DFT results

1. bare (110) face of molybdenum, reaction Mo(cht)(CO)3 → Mo(cht)(CO)2* + CO* (Mo(cht)(CO)3 = tricarbonyl(cycloheptatriene)molybdenum) at a full inhibitor layer of pyridine (bound by pyridine → C5H4N* + ½ H2; 4.6 per nm²), 1.54 nm² cell: rev-vdW-DF2//r2SCAN+rVV10 (remark: not checked against measurements; a spectator ligand has slipped on or left its metal; from a constrained structure, not a true saddle; the inhibitors move aside, over an unknown barrier; the top may be a constrained point on the way into the layer) energy of the transition state with respect to the separated reactants 2.75 eV, TS energy on the inhibited surface relative to that on the uninhibited surface, each at its best site 7.69 eV
2. bare (110) face of tungsten, reaction Si(OH)(OtBu)3 → C12H27O4Si* + H* (by C-H scission; Si(OH)(OtBu)3 = tris(tert-butoxy)(hydroxy)silane), 1.13 nm² cell: rev-vdW-DF2//r2SCAN+rVV10 (remark: r2SCAN+rVV10 missed its lab check on barriers; crowded by its periodic images; the adsorbed molecule has a nearly broken bond) activation energy from the adsorbed state 0.46 eV